SrGaAlTe2S2 (Pnc2) was studied in WC, where its energy of mixing from SrGaAlTe4 and SrGaAlS4 in the P4/nbm structure equals 45.67 meV/atom.